Calculated properties

| crystal | symmetry | functional | largest spin moment within a sphere [μB] |
|---|---|---|---|
| tetragonal CuHfF₆ | I4/mmm | r2SCAN+U | 0.85 |